First-principles data

formula & space group & case & theory & remark & result \\
\hline
cubic NiAl (nickel monoaluminide) & Pm3̄m & V_Al–Br complex, bromine with 8 Ni and 6 Al in its coordination shell & RPBE on rescaled r2SCAN geometries & not checked against measurements; the small cell strains the interstitial, raising its energy; the lone vacancy reconstructs, with one Ni atom moved from its own site to a site of Al & binding energy of interstitial bromine to the vacancy excluding ZPE (positive for attraction) 5.05 eV; trapping energy of interstitial bromine at the vacancy (positive if trapping is favourable, including r2SCAN zero-point energy) 5.08 eV \\
hexagonal Ru (ruthenium) & P6₃/mmc & Br at a vacancy trap site, nearest neighbors of Br: 12 Ru & RPBE on rescaled r2SCAN geometries & not checked against measurements; the small cell strains the interstitial, raising its energy & binding energy of interstitial bromine to the vacancy excluding ZPE (positive for attraction) 7.82 eV; trapping energy of interstitial bromine at the vacancy (positive if trapping is favourable, including r2SCAN zero-point energy) 7.86 eV \\
orthorhombic TiSi₂ (titanium disilicide) & Fddd & V_Si–Br complex, bromine with 5 Ti and 9 Si in its coordination shell & r2SCAN meta-GGA & not checked against measurements & binding energy of interstitial bromine to the vacancy excluding ZPE (positive for attraction) 4.75 eV; binding energy E_b between the vacancy and the Br interstitial (zero-point vibrations included, positive if binding is favourable) 4.75 eV \\
Ir & Fm-3m & Br trapped at a vacancy, Br next to 12 Ir & RPBE on rescaled r2SCAN geometries & not checked against measurements; the small cell strains the interstitial, raising its energy & binding energy of interstitial bromine to the vacancy excluding ZPE (positive for attraction) 7.43 eV; trapping energy of interstitial bromine at the vacancy (positive if trapping is favourable, including r2SCAN zero-point energy) 7.48 eV \\